DFT results

(cyclopentadienyl)tris(dimethylamido)hafnium adsorbed on amorphous HfO2 with 6.7 F per nm² (1.19 nm² cell) was studied in r2SCAN+rVV10 (remark: one patch of a glass that a learned potential made; the slab has a lower form), where its shortest distance from the molecule's Hf to the surface's F equals 2.24 Å, its shortest distance from the molecule's N to the surface's Hf equals 2.45 Å, its maximum adsorption-induced Hf–N bond stretching in the molecule equals 10 % and its Bader charge of the adsorbate equals 0.19 e.